Relaxed structures from a DFT study of O2 adsorbed on Ir(111) precovered with 7.8 Cl per nm²

They can include metastable forms and reference structures, such as a clean host or a free molecule. Learned potentials proposed many of the starting structures, and made any amorphous part.

A slab (Cl8Ir96O2), relaxed in rev-vdW-DF2 with the first 64 atoms held:
106
Lattice="10.9144 0 0 -5.4572 9.4522 0 0 0 27.5" pbc="T T F"
Ir 1.364 0.788 6
Ir 4.093 0.788 6
Ir 6.822 0.788 6
Ir 9.55 0.788 6
Ir 0 3.151 6
Ir 2.729 3.151 6
Ir 5.457 3.151 6
Ir 8.186 3.151 6
Ir -1.364 5.514 6
Ir 1.364 5.514 6
Ir 4.093 5.514 6
Ir 6.822 5.514 6
Ir -2.729 7.877 6
Ir 0 7.877 6
Ir 2.729 7.877 6
Ir 5.457 7.877 6
Ir 0 0 8.228
Ir 2.729 0 8.228
Ir 5.457 0 8.228
Ir 8.186 0 8.228
Ir -1.364 2.363 8.228
Ir 1.364 2.363 8.228
Ir 4.093 2.363 8.228
Ir 6.822 2.363 8.228
Ir -2.729 4.726 8.228
Ir 0 4.726 8.228
Ir 2.729 4.726 8.228
Ir 5.457 4.726 8.228
Ir -4.093 7.089 8.228
Ir -1.364 7.089 8.228
Ir 1.364 7.089 8.228
Ir 4.093 7.089 8.228
Ir 0 1.575 10.456
Ir 2.729 1.575 10.456
Ir 5.457 1.575 10.456
Ir 8.186 1.575 10.456
Ir -1.364 3.938 10.456
Ir 1.364 3.938 10.456
Ir 4.093 3.938 10.456
Ir 6.822 3.938 10.456
Ir -2.729 6.301 10.456
Ir 0 6.301 10.456
Ir 2.729 6.301 10.456
Ir 5.457 6.301 10.456
Ir -4.093 8.665 10.456
Ir -1.364 8.665 10.456
Ir 1.364 8.665 10.456
Ir 4.093 8.665 10.456
Ir 1.364 0.788 12.684
Ir 4.093 0.788 12.684
Ir 6.822 0.788 12.684
Ir 9.55 0.788 12.684
Ir 0 3.151 12.684
Ir 2.729 3.151 12.684
Ir 5.457 3.151 12.684
Ir 8.186 3.151 12.684
Ir -1.364 5.514 12.684
Ir 1.364 5.514 12.684
Ir 4.093 5.514 12.684
Ir 6.822 5.514 12.684
Ir -2.729 7.877 12.684
Ir 0 7.877 12.684
Ir 2.729 7.877 12.684
Ir 5.457 7.877 12.684
Ir 2.739 0.002 14.878
Ir 1.357 2.356 14.871
Ir 4.1 2.353 14.941
Ir -0.007 4.722 14.869
Ir 2.733 4.732 14.859
Ir 5.447 4.704 14.879
Ir 8.17 4.705 14.928
Ir -1.347 7.089 14.865
Ir 4.094 7.091 14.94
Ir 6.801 7.074 14.881
Ir 5.445 9.439 14.936
Ir 5.473 0.005 14.971
Ir 9.542 2.348 14.961
Ir 6.828 2.355 14.976
Ir 1.376 7.099 14.952
Ir 2.731 9.451 14.997
Ir 1.368 3.934 17
Ir -2.703 6.305 17.006
Ir -4.095 8.644 17.03
Ir 0.022 1.58 17.092
Ir 2.714 1.585 17.079
Ir -1.336 3.942 17.091
Ir 4.048 3.931 17.051
Ir 0.018 6.271 17.076
Ir 2.732 6.28 17.082
Ir 5.511 6.265 17.116
Ir -1.346 8.669 17.067
Ir 5.431 1.591 17.158
Ir 8.207 1.594 17.186
Ir 6.836 3.97 17.151
Ir 1.358 8.639 17.173
Ir 4.133 8.635 17.166
O 6.538 4.531 19.014
O 5.846 5.755 19.004
Cl -2.71 7.869 18.978
Cl 1.344 1.665 19.134
Cl 3.024 4.927 19.081
Cl -0.642 5.056 19.139
Cl 5.063 1.747 19.42
Cl 8.379 1.884 19.448
Cl 1.151 8.294 19.432
Cl 4.432 8.456 19.431

A slab (Cl8Ir96O2), relaxed in rev-vdW-DF2 with the first 64 atoms held:
106
Lattice="10.9144 0 0 -5.4572 9.4522 0 0 0 27.5" pbc="T T F"
Ir 1.364 0.788 6
Ir 4.093 0.788 6
Ir 6.822 0.788 6
Ir 9.55 0.788 6
Ir 0 3.151 6
Ir 2.729 3.151 6
Ir 5.457 3.151 6
Ir 8.186 3.151 6
Ir -1.364 5.514 6
Ir 1.364 5.514 6
Ir 4.093 5.514 6
Ir 6.822 5.514 6
Ir -2.729 7.877 6
Ir 0 7.877 6
Ir 2.729 7.877 6
Ir 5.457 7.877 6
Ir 0 0 8.228
Ir 2.729 0 8.228
Ir 5.457 0 8.228
Ir 8.186 0 8.228
Ir -1.364 2.363 8.228
Ir 1.364 2.363 8.228
Ir 4.093 2.363 8.228
Ir 6.822 2.363 8.228
Ir -2.729 4.726 8.228
Ir 0 4.726 8.228
Ir 2.729 4.726 8.228
Ir 5.457 4.726 8.228
Ir -4.093 7.089 8.228
Ir -1.364 7.089 8.228
Ir 1.364 7.089 8.228
Ir 4.093 7.089 8.228
Ir 0 1.575 10.456
Ir 2.729 1.575 10.456
Ir 5.457 1.575 10.456
Ir 8.186 1.575 10.456
Ir -1.364 3.938 10.456
Ir 1.364 3.938 10.456
Ir 4.093 3.938 10.456
Ir 6.822 3.938 10.456
Ir -2.729 6.301 10.456
Ir 0 6.301 10.456
Ir 2.729 6.301 10.456
Ir 5.457 6.301 10.456
Ir -4.093 8.665 10.456
Ir -1.364 8.665 10.456
Ir 1.364 8.665 10.456
Ir 4.093 8.665 10.456
Ir 1.364 0.788 12.684
Ir 4.093 0.788 12.684
Ir 6.822 0.788 12.684
Ir 9.55 0.788 12.684
Ir 0 3.151 12.684
Ir 2.729 3.151 12.684
Ir 5.457 3.151 12.684
Ir 8.186 3.151 12.684
Ir -1.364 5.514 12.684
Ir 1.364 5.514 12.684
Ir 4.093 5.514 12.684
Ir 6.822 5.514 12.684
Ir -2.729 7.877 12.684
Ir 0 7.877 12.684
Ir 2.729 7.877 12.684
Ir 5.457 7.877 12.684
Ir 2.738 0.021 14.889
Ir 8.189 0.013 14.898
Ir -1.346 2.348 14.944
Ir 4.096 2.349 14.944
Ir 1.365 2.376 14.879
Ir 0.002 4.715 14.939
Ir 2.737 4.741 14.895
Ir 5.456 4.699 14.948
Ir 8.189 4.715 14.877
Ir -1.359 7.084 14.907
Ir 1.359 7.089 14.892
Ir 4.111 7.083 14.887
Ir 6.827 7.076 14.897
Ir 0.002 0 14.951
Ir 6.822 2.342 14.961
Ir 0.002 9.445 14.958
Ir -2.717 6.248 17.036
Ir 2.74 6.299 17.029
Ir 0.046 1.549 17.147
Ir 2.698 1.546 17.112
Ir -1.345 3.92 17.08
Ir 4.081 3.936 17.095
Ir 6.825 3.921 17.086
Ir 1.378 3.973 17.073
Ir 5.469 6.28 17.145
Ir -4.09 8.624 17.055
Ir -1.357 8.665 17.083
Ir 1.347 8.671 17.073
Ir 4.129 8.66 17.068
Ir 5.449 1.561 17.169
Ir 8.224 1.555 17.159
Ir 0.007 6.292 17.15
Cl 2.732 7.91 18.947
O 0.691 1.543 19.017
O 2.089 1.522 19.006
Cl 8.185 4.558 19.016
Cl -2.727 8.19 19.032
Cl 2.75 4.227 19.095
Cl 5.248 1.513 19.454
Cl 8.487 1.513 19.451
Cl 0.012 6.271 19.468
Cl 5.467 6.269 19.465

A slab (Cl8Ir96O2), relaxed in rev-vdW-DF2 with the first 64 atoms held:
106
Lattice="10.9144 0 0 -5.4572 9.4522 0 0 0 27.5" pbc="T T F"
Ir 1.364 0.788 6
Ir 4.093 0.788 6
Ir 6.822 0.788 6
Ir 9.55 0.788 6
Ir 0 3.151 6
Ir 2.729 3.151 6
Ir 5.457 3.151 6
Ir 8.186 3.151 6
Ir -1.364 5.514 6
Ir 1.364 5.514 6
Ir 4.093 5.514 6
Ir 6.822 5.514 6
Ir -2.729 7.877 6
Ir 0 7.877 6
Ir 2.729 7.877 6
Ir 5.457 7.877 6
Ir 0 0 8.228
Ir 2.729 0 8.228
Ir 5.457 0 8.228
Ir 8.186 0 8.228
Ir -1.364 2.363 8.228
Ir 1.364 2.363 8.228
Ir 4.093 2.363 8.228
Ir 6.822 2.363 8.228
Ir -2.729 4.726 8.228
Ir 0 4.726 8.228
Ir 2.729 4.726 8.228
Ir 5.457 4.726 8.228
Ir -4.093 7.089 8.228
Ir -1.364 7.089 8.228
Ir 1.364 7.089 8.228
Ir 4.093 7.089 8.228
Ir 0 1.575 10.456
Ir 2.729 1.575 10.456
Ir 5.457 1.575 10.456
Ir 8.186 1.575 10.456
Ir -1.364 3.938 10.456
Ir 1.364 3.938 10.456
Ir 4.093 3.938 10.456
Ir 6.822 3.938 10.456
Ir -2.729 6.301 10.456
Ir 0 6.301 10.456
Ir 2.729 6.301 10.456
Ir 5.457 6.301 10.456
Ir -4.093 8.665 10.456
Ir -1.364 8.665 10.456
Ir 1.364 8.665 10.456
Ir 4.093 8.665 10.456
Ir 1.364 0.788 12.684
Ir 4.093 0.788 12.684
Ir 6.822 0.788 12.684
Ir 9.55 0.788 12.684
Ir 0 3.151 12.684
Ir 2.729 3.151 12.684
Ir 5.457 3.151 12.684
Ir 8.186 3.151 12.684
Ir -1.364 5.514 12.684
Ir 1.364 5.514 12.684
Ir 4.093 5.514 12.684
Ir 6.822 5.514 12.684
Ir -2.729 7.877 12.684
Ir 0 7.877 12.684
Ir 2.729 7.877 12.684
Ir 5.457 7.877 12.684
Ir 2.748 0.003 14.916
Ir -1.35 2.338 14.935
Ir 1.378 2.356 14.877
Ir 4.12 2.369 14.928
Ir 6.831 2.376 14.885
Ir -2.716 4.724 14.94
Ir 0 4.737 14.9
Ir 2.731 4.723 14.87
Ir 5.474 4.727 14.916
Ir -4.075 7.124 14.9
Ir 4.104 7.087 14.926
Ir -0.001 9.439 14.896
Ir 2.741 9.436 14.89
Ir 0.011 0.021 14.953
Ir -1.345 7.09 14.954
Ir 1.378 7.091 14.956
Ir 8.181 1.569 17.043
Ir 1.376 3.935 17.012
Ir 5.492 6.304 17.047
Ir 2.758 1.603 17.098
Ir 5.442 1.589 17.056
Ir -1.363 3.935 17.075
Ir 4.085 3.925 17.088
Ir 6.826 3.924 17.145
Ir -2.712 6.293 17.077
Ir 2.739 6.26 17.094
Ir 1.374 8.632 17.069
Ir 4.075 8.627 17.137
Ir -4.093 8.673 17.132
Ir -0.05 1.557 17.192
Ir 0.024 6.282 17.158
Ir -1.35 8.663 17.163
O 1.032 0.6 18.814
Cl 6.825 0.765 18.944
O 2.2 1.39 18.981
Cl 6.863 6.906 19.032
Cl 3.366 5.006 19.126
Cl -0.652 3.012 19.153
Cl 0.193 6.169 19.448
Cl 6.812 3.865 19.461
Cl 4.027 8.54 19.454
Cl -1.41 8.783 19.453

A slab (Cl8Ir96O2, net moment 2 μB), relaxed in rev-vdW-DF2 with the first 64 atoms held:
106
Lattice="10.9144 0 0 -5.4572 9.4522 0 0 0 27.5" pbc="T T F"
Ir 1.364 0.788 6
Ir 4.093 0.788 6
Ir 6.822 0.788 6
Ir 9.55 0.788 6
Ir 0 3.151 6
Ir 2.729 3.151 6
Ir 5.457 3.151 6
Ir 8.186 3.151 6
Ir -1.364 5.514 6
Ir 1.364 5.514 6
Ir 4.093 5.514 6
Ir 6.822 5.514 6
Ir -2.729 7.877 6
Ir 0 7.877 6
Ir 2.729 7.877 6
Ir 5.457 7.877 6
Ir 0 0 8.228
Ir 2.729 0 8.228
Ir 5.457 0 8.228
Ir 8.186 0 8.228
Ir -1.364 2.363 8.228
Ir 1.364 2.363 8.228
Ir 4.093 2.363 8.228
Ir 6.822 2.363 8.228
Ir -2.729 4.726 8.228
Ir 0 4.726 8.228
Ir 2.729 4.726 8.228
Ir 5.457 4.726 8.228
Ir -4.093 7.089 8.228
Ir -1.364 7.089 8.228
Ir 1.364 7.089 8.228
Ir 4.093 7.089 8.228
Ir 0 1.575 10.456
Ir 2.729 1.575 10.456
Ir 5.457 1.575 10.456
Ir 8.186 1.575 10.456
Ir -1.364 3.938 10.456
Ir 1.364 3.938 10.456
Ir 4.093 3.938 10.456
Ir 6.822 3.938 10.456
Ir -2.729 6.301 10.456
Ir 0 6.301 10.456
Ir 2.729 6.301 10.456
Ir 5.457 6.301 10.456
Ir -4.093 8.665 10.456
Ir -1.364 8.665 10.456
Ir 1.364 8.665 10.456
Ir 4.093 8.665 10.456
Ir 1.364 0.788 12.684
Ir 4.093 0.788 12.684
Ir 6.822 0.788 12.684
Ir 9.55 0.788 12.684
Ir 0 3.151 12.684
Ir 2.729 3.151 12.684
Ir 5.457 3.151 12.684
Ir 8.186 3.151 12.684
Ir -1.364 5.514 12.684
Ir 1.364 5.514 12.684
Ir 4.093 5.514 12.684
Ir 6.822 5.514 12.684
Ir -2.729 7.877 12.684
Ir 0 7.877 12.684
Ir 2.729 7.877 12.684
Ir 5.457 7.877 12.684
Ir 2.736 0.013 14.908
Ir 8.193 0.013 14.908
Ir -1.352 2.353 14.898
Ir 1.358 2.351 14.899
Ir 4.106 2.353 14.899
Ir 6.815 2.351 14.899
Ir -2.722 4.739 14.908
Ir 2.736 4.739 14.908
Ir -1.352 7.079 14.899
Ir 1.358 7.077 14.899
Ir 4.106 7.079 14.898
Ir 6.815 7.077 14.899
Ir 0.004 4.707 14.953
Ir 5.462 4.706 14.953
Ir 0.004 9.433 14.953
Ir 5.462 9.433 14.953
Ir 0.012 1.547 17.146
Ir 2.738 1.548 17.063
Ir 5.468 1.547 17.146
Ir 8.195 1.548 17.063
Ir -1.337 3.935 17.079
Ir 1.356 3.934 17.076
Ir 4.119 3.935 17.079
Ir 6.813 3.934 17.076
Ir -2.72 6.274 17.064
Ir 0.012 6.274 17.145
Ir 2.738 6.274 17.062
Ir 5.469 6.273 17.145
Ir -4.101 8.661 17.076
Ir -1.338 8.661 17.079
Ir 1.356 8.661 17.075
Ir 4.12 8.661 17.079
Cl 2.736 3.179 18.98
Cl 8.193 3.167 18.976
Cl -2.721 7.906 18.98
Cl 2.736 7.906 18.98
Cl 0.008 1.324 19.461
Cl 5.464 1.323 19.46
Cl 5.462 6.048 19.459
Cl 0.012 6.051 19.46
O -2.478 4.926 21.746
O -2.877 6.075 21.843

A slab (Cl8Ir96O2, net moment 2 μB), relaxed in rev-vdW-DF2 with the first 64 atoms held:
106
Lattice="10.9144 0 0 -5.4572 9.4522 0 0 0 27.5" pbc="T T F"
Ir 1.364 0.788 6
Ir 4.093 0.788 6
Ir 6.822 0.788 6
Ir 9.55 0.788 6
Ir 0 3.151 6
Ir 2.729 3.151 6
Ir 5.457 3.151 6
Ir 8.186 3.151 6
Ir -1.364 5.514 6
Ir 1.364 5.514 6
Ir 4.093 5.514 6
Ir 6.822 5.514 6
Ir -2.729 7.877 6
Ir 0 7.877 6
Ir 2.729 7.877 6
Ir 5.457 7.877 6
Ir 0 0 8.228
Ir 2.729 0 8.228
Ir 5.457 0 8.228
Ir 8.186 0 8.228
Ir -1.364 2.363 8.228
Ir 1.364 2.363 8.228
Ir 4.093 2.363 8.228
Ir 6.822 2.363 8.228
Ir -2.729 4.726 8.228
Ir 0 4.726 8.228
Ir 2.729 4.726 8.228
Ir 5.457 4.726 8.228
Ir -4.093 7.089 8.228
Ir -1.364 7.089 8.228
Ir 1.364 7.089 8.228
Ir 4.093 7.089 8.228
Ir 0 1.575 10.456
Ir 2.729 1.575 10.456
Ir 5.457 1.575 10.456
Ir 8.186 1.575 10.456
Ir -1.364 3.938 10.456
Ir 1.364 3.938 10.456
Ir 4.093 3.938 10.456
Ir 6.822 3.938 10.456
Ir -2.729 6.301 10.456
Ir 0 6.301 10.456
Ir 2.729 6.301 10.456
Ir 5.457 6.301 10.456
Ir -4.093 8.664 10.456
Ir -1.364 8.664 10.456
Ir 1.364 8.664 10.456
Ir 4.093 8.664 10.456
Ir 1.364 0.788 12.684
Ir 4.093 0.788 12.684
Ir 6.822 0.788 12.684
Ir 9.55 0.788 12.684
Ir 0 3.151 12.684
Ir 2.729 3.151 12.684
Ir 5.457 3.151 12.684
Ir 8.186 3.151 12.684
Ir -1.364 5.514 12.684
Ir 1.364 5.514 12.684
Ir 4.093 5.514 12.684
Ir 6.822 5.514 12.684
Ir -2.729 7.877 12.684
Ir 0 7.877 12.684
Ir 2.729 7.877 12.684
Ir 5.457 7.877 12.684
Ir 2.736 0.013 14.908
Ir 8.193 0.013 14.908
Ir -1.352 2.353 14.899
Ir 1.358 2.351 14.899
Ir 4.106 2.353 14.899
Ir 6.815 2.351 14.899
Ir -2.721 4.739 14.908
Ir 2.736 4.739 14.908
Ir -1.352 7.079 14.899
Ir 1.358 7.078 14.899
Ir 4.106 7.079 14.899
Ir 6.815 7.077 14.899
Ir 0.004 4.707 14.954
Ir 5.462 4.707 14.954
Ir 0.004 9.433 14.953
Ir 5.462 9.433 14.954
Ir 0.012 1.548 17.146
Ir 2.737 1.548 17.063
Ir 5.469 1.548 17.146
Ir 8.195 1.548 17.063
Ir -1.338 3.935 17.08
Ir 1.356 3.935 17.076
Ir 4.119 3.935 17.079
Ir 6.813 3.935 17.076
Ir -2.72 6.274 17.064
Ir 0.012 6.274 17.146
Ir 2.738 6.274 17.063
Ir 5.469 6.274 17.146
Ir -4.101 8.661 17.076
Ir -1.338 8.661 17.079
Ir 1.356 8.661 17.076
Ir 4.12 8.661 17.079
Cl 2.736 3.179 18.98
Cl 8.193 3.17 18.977
Cl -2.721 7.908 18.98
Cl 2.736 7.906 18.98
Cl 0.008 1.324 19.461
Cl 5.464 1.323 19.461
Cl 5.461 6.049 19.46
Cl 0.011 6.051 19.46
O -2.525 5.03 21.735
O -2.894 6.185 21.87

A slab (Cl8Ir96), relaxed in rev-vdW-DF2 with the first 64 atoms held:
104
Lattice="10.9144 0 0 -5.4572 9.4522 0 0 0 27.5" pbc="T T F"
Ir 1.364 0.788 6
Ir 4.093 0.788 6
Ir 6.822 0.788 6
Ir 9.55 0.788 6
Ir 0 3.151 6
Ir 2.729 3.151 6
Ir 5.457 3.151 6
Ir 8.186 3.151 6
Ir -1.364 5.514 6
Ir 1.364 5.514 6
Ir 4.093 5.514 6
Ir 6.822 5.514 6
Ir -2.729 7.877 6
Ir 0 7.877 6
Ir 2.729 7.877 6
Ir 5.457 7.877 6
Ir 0 0 8.228
Ir 2.729 0 8.228
Ir 5.457 0 8.228
Ir 8.186 0 8.228
Ir -1.364 2.363 8.228
Ir 1.364 2.363 8.228
Ir 4.093 2.363 8.228
Ir 6.822 2.363 8.228
Ir -2.729 4.726 8.228
Ir 0 4.726 8.228
Ir 2.729 4.726 8.228
Ir 5.457 4.726 8.228
Ir -4.093 7.089 8.228
Ir -1.364 7.089 8.228
Ir 1.364 7.089 8.228
Ir 4.093 7.089 8.228
Ir 0 1.575 10.456
Ir 2.729 1.575 10.456
Ir 5.457 1.575 10.456
Ir 8.186 1.575 10.456
Ir -1.364 3.938 10.456
Ir 1.364 3.938 10.456
Ir 4.093 3.938 10.456
Ir 6.822 3.938 10.456
Ir -2.729 6.301 10.456
Ir 0 6.301 10.456
Ir 2.729 6.301 10.456
Ir 5.457 6.301 10.456
Ir -4.093 8.665 10.456
Ir -1.364 8.665 10.456
Ir 1.364 8.665 10.456
Ir 4.093 8.665 10.456
Ir 1.364 0.788 12.684
Ir 4.093 0.788 12.684
Ir 6.822 0.788 12.684
Ir 9.55 0.788 12.684
Ir 0 3.151 12.684
Ir 2.729 3.151 12.684
Ir 5.457 3.151 12.684
Ir 8.186 3.151 12.684
Ir -1.364 5.514 12.684
Ir 1.364 5.514 12.684
Ir 4.093 5.514 12.684
Ir 6.822 5.514 12.684
Ir -2.729 7.877 12.684
Ir 0 7.877 12.684
Ir 2.729 7.877 12.684
Ir 5.457 7.877 12.684
Ir 2.743 0.008 14.88
Ir 1.361 2.368 14.879
Ir 4.103 2.357 14.946
Ir -2.724 4.731 14.915
Ir 0.002 4.721 14.875
Ir 2.734 4.728 14.859
Ir 5.454 4.732 14.923
Ir -1.345 7.093 14.88
Ir 1.361 7.097 14.945
Ir 4.074 7.096 14.889
Ir 6.821 7.083 14.872
Ir 5.454 9.451 14.914
Ir 5.467 0.003 14.974
Ir 8.186 0.005 14.98
Ir 6.828 2.341 14.954
Ir 9.549 2.359 14.96
Ir 1.381 3.937 17.012
Ir -4.08 8.663 17.004
Ir 0.021 1.583 17.094
Ir 2.72 1.589 17.085
Ir -1.362 3.945 17.101
Ir 4.11 3.946 17.08
Ir 6.824 3.959 17.071
Ir -2.752 6.278 17.055
Ir 0.009 6.269 17.08
Ir 2.717 6.277 17.057
Ir 5.462 6.289 17.101
Ir 4.107 8.639 17.101
Ir -1.346 8.662 17.076
Ir 5.443 1.59 17.168
Ir 8.214 1.589 17.171
Ir 1.364 8.639 17.169
Cl -2.619 7.858 19
Cl 1.345 1.554 19.142
Cl 2.922 4.777 19.07
Cl -0.642 5.057 19.146
Cl 4.893 7.56 19.137
Cl 5.14 1.764 19.445
Cl 1.319 8.271 19.442
Cl 8.483 1.753 19.452
